First-principles data

[scalar-relativistic PBE0] isolated neutral Be–Co atom pair, lowest electronic state found, classical scattering, repulsive part of the potential, vs. center-of-mass energy (remark: not checked against measurements): transport cross-section σtr at E = 100 eV = 1.60 Å², transport cross-section σtr at E = 300 eV = 0.874 Å², transport cross-section σtr at E = 1000 eV = 0.369 Å², transport cross-section σtr at E = 3000 eV = 0.147 Å²
[DFT-HSE06] F_O in amorphous In-Ga-Zn-O (In:Ga:Zn = 3:1:1), oxygen position formerly bound to four indium atoms at 2.10, 2.18, 2.23 and 2.40 Å, Fermi level at the bottom of the conduction band, relative to half a molecule each of F2 and O2 (remark: a learned potential made the glass; not checked against measurements; one site in one model): formation energy at charge +1 = -0.91 eV, formation energy at charge -1 = 1.58 eV
[transition-state theory on r2SCAN+rVV10] OH-terminated α-Al2O3(0001) with a bridging-OH coverage of 15.3 per nm², reaction O-H* + O-Mg(C5H5)* → (O)2Mg* + CpH (later ligand exchange; following O-H* + MgCp2 → O-Mg(C5H5)* + CpH; the grafted Mg is bonded to one O and two OH of the surface), 1.37 nm² slab cell (remark: this method missed its lab check on barriers; the products lie above the transition state): log10(k/s⁻¹) at 100 °C = 2.0, log10(k/s⁻¹) at 200 °C = 4.2, log10(k/s⁻¹) at 300 °C = 5.7, log10(k/s⁻¹) at 400 °C = 6.7
[harmonic transition-state theory on RPBE//rev-vdW-DF2] SiH2I_ad → SiH2_ad + I_ad on δ-Ni2Si (100) (Ni-terminated, axes b < a < c): log10(k_rev/s⁻¹) at 300 °C, per site at unit coverages = 7.6
[DFT-r2SCAN] TaN in P-6m2, Ru on Ta's site (remark: not checked against measurements): E_sol(Ru), μ_Ru = E_bulk(Ru), μ_Ta = E_bulk(Ta) = 3.95 eV
[PBEsol on HSE06 geometries] m-ZrO2, O self-interstitial (O(i)), charge -1, spin 1/2, about C1 symmetry, nucleus: Zr with 8 O at 2.06 to 2.37 Å, 2.36 Å from the atom with the most spin (remark: this charge is never the stable one; the isotropic part lacks core polarization): anisotropic component (A∥ − A_iso)/2 of the ⁹¹Zr hyperfine tensor = -0.39 MHz
[ωB97M-V/SMD//B3LYP-D4] attack of water that breaks the Si–Si bond of the SiGe cluster model Si(GeH3)2(OH)-SiH3 in the aqueous phase, neat H₂O, direct path not via an adduct, 3 added explicit H₂O (remark: this method missed its lab check): maximum Gibbs energy rise from the reactants or any minimum to a later transition state at 25 °C = 104.8 kJ/mol, log10 of the Eyring rate constant per bond (s⁻¹) in pure water at 25 °C = -5.6
[LAK on r2SCAN geometries] low-density a-InGaZnO4 (ρ = 5.53 g/cm³), O atom (bonded to 2 In and 1 Zn; 3.23 Å from the defect) at an O vacancy holding one H (charge +1; as H on metal; the missing O was bonded to 3 In and 1 Ga; nearest metals Ga at 1.9 Å, In at 2.5 Å, In at 2.5 Å, In at 2.6 Å and Ga at 3.3 Å) (remark: such values missed their lab check; a learned potential made the glass): ¹⁷O quadrupole coupling constant (C_Q) = 4.52 MHz